Simulation summary

formula & space group & system & method & remark & ΔE$_f$ [eV] \\
\hline
rhombohedral YSc$_2$In$_2$N$_5$ & R3m & neutral $\mathrm{Sc_{In}}$ center (site 1 of 2), 30-atom cell, from the pure elements & MACE-MPA-0 (machine-learned potential) & - & -4.44 \\
rock-salt NbC & - & neutral $\mathrm{Va_{Nb}}$ center, 32-atom cell, Nb-rich & SevenNet-0 (machine-learned potential) & - & 3.65 \\
hexagonal InGaSSe & P$\bar{6}$m2 & neutral $\mathrm{Va_{Ga}}$ center, 32-atom cell, from the pure elements & PBEsol+D3(BJ) & doubtful: it includes the strain energy of another functional's geometry & 3.12 \\
Cd3SSeTe & P3m1, no. 156 & neutral Cd-site vacancy (next to 3 S and 1 Se), 24-atom cell, μi = μi(pure element) & DFT-r2SCAN & - & 3.55 \\